Computed values

Within r2SCAN+rVV10, HgCuCsSe2 (I-4m2) is found to have a density of 6.92 g/cm³, an energy above competing phases of 82 meV/atom and a cohesive energy of 2.80 eV/atom.
Within HSEsol, AgAlP2Se6 (C2) is found to have a volume of 23.8 Å³ per atom.